compound & space group & theory & result \\
\hline
Ba12PdPt5 & C2/m, No. 12 & r2SCAN+rVV10 & DOS(E_F) (with SOC) 0.48 per eV per atom \\
Sc4C2BiSb & P-6m2 & r²SCAN & DOS(E_F) (with SOC) 0.28 per eV per atom \\
Pd3Pt2Sb2 & C2/m & r²SCAN & DOS(E_F) (with SOC) 0.41 per eV per atom \\
Sr2MnPt4Si3 & P-4m2, No. 115 & r²SCAN & DOS(E_F) (with SOC) 0.38 per eV per atom \\
Y3Ir2Ge4 & C2/m, No. 12 & r²SCAN & DOS(E_F) (with SOC) 0.44 per eV per atom \\
ZrTaPd4 & Cmmm, No. 65 & r²SCAN & DOS(E_F) (with SOC) 0.33 per eV per atom \\
Pd2Pt2Au3 & C2/m, No. 12 & r²SCAN & DOS(E_F) (with SOC) 0.88 per eV per atom \\
WMoCr4 & F-43m, No. 216 & r²SCAN & DOS(E_F) (with SOC) 1.32 per eV per atom \\
HfZrFeRh & F-43m, No. 216 & r²SCAN & DOS(E_F) (with SOC) 0.42 per eV per atom; cohesive energy per atom with spin-orbit coupling (SOC) 5.85 eV/atom \\
HfZrNi4In2 & P-6m2, No. 187 & r²SCAN & DOS(E_F) (with SOC) 0.61 per eV per atom \\
CaPtAuAl2 & I4mm, No. 107 & r²SCAN & DOS(E_F) (with SOC) 0.46 per eV per atom \\
NaFe4Sb12 & Im-3 & r²SCAN & DOS(E_F) (with SOC) 0.36 per eV per atom \\
Ba2Au6GaBi & C2/m, No. 12 & r²SCAN & DOS(E_F) (with SOC) 0.46 per eV per atom \\
Pt2AuIn & P4/mmm & r²SCAN & DOS(E_F) (with SOC) 0.23 per eV per atom \\
SrAl2Sn2 & I4/mmm, No. 139 & r²SCAN & DOS(E_F) (with SOC) 0.23 per eV per atom \\
VWMo6 & Cmmm & r²SCAN & DOS(E_F) (with SOC) 0.47 per eV per atom \\
Ca5Ga2Sn & I4/mcm, No. 140 & r²SCAN & DOS(E_F) (with SOC) 0.53 per eV per atom \\
Pt2InSn & P-6m2, No. 187 & r²SCAN & DOS(E_F) (with SOC) 0.36 per eV per atom \\
Ta4Mo2Ga3C3 & C2/c & r²SCAN & DOS(E_F) (with SOC) 0.41 per eV per atom \\
CsAmTe4 & P4/nbm, No. 125 & r2SCAN+rVV10 & DOS(E_F) (with SOC) 0.88 per eV per atom \\
Fe2Pt & C2/m & r²SCAN & DOS(E_F) (with SOC) 0.66 per eV per atom; cohesive energy per atom with spin-orbit coupling (SOC) 4.99 eV/atom \\
HfCrZn11 & C2/m, No. 12 & r²SCAN & DOS(E_F) (with SOC) 0.26 per eV per atom; cohesive energy per atom with spin-orbit coupling (SOC) 2.05 eV/atom \\
Pd6AgAu2 & C2/m, No. 12 & r²SCAN & DOS(E_F) (with SOC) 0.97 per eV per atom \\
Ca2NiPtP2 & Pmc21, No. 26 & r²SCAN & DOS(E_F) (with SOC) 0.10 per eV per atom; cohesive energy per atom with spin-orbit coupling (SOC) 4.59 eV/atom \\
HfZr2Pd4Sb4 & Pm, No. 6 & r²SCAN & DOS(E_F) (with SOC) 0.18 per eV per atom \\
Mn2TaO5 & Cmcm, No. 63 & r2SCAN+U & DOS(E_F) (with SOC) 0.31 per eV per atom \\
NiPd9Pt2 & P4/mmm, No. 123 & r²SCAN & DOS(E_F) (with SOC) 1.38 per eV per atom \\
Ag6AuIn2 & C2/m, No. 12 & r²SCAN & DOS(E_F) (with SOC) 0.27 per eV per atom \\
Hf5Rh4Zn & P4/mmm, No. 123 & r²SCAN & DOS(E_F) (with SOC) 0.68 per eV per atom; cohesive energy per atom with spin-orbit coupling (SOC) 6.02 eV/atom \\
MnRhSb6 & C2/m, No. 12 & r2SCAN+rVV10 & DOS(E_F) (with SOC) 0.32 per eV per atom \\
Pd8Cu2Bi & C2/m, No. 12 & r²SCAN & DOS(E_F) (with SOC) 0.59 per eV per atom \\
VW2Mo3 & Cmmm & r²SCAN & DOS(E_F) (with SOC) 0.44 per eV per atom \\